Calculated properties

Task: estimate the PBE0 result for a H–Si defect pair (H_i–Si_Hf) in polar orthorhombic hafnia (Pca2_1).
Answer: transition level above valence band (+1/-1) 4.06 eV